Within HSE06, the point defect F_S in orthorhombic CdZn4Te4S (space group No. 44) is found to have an E(−/+) - E_VBM of 1.32 eV and an E_CBM - E(−/+) of 0.70 eV.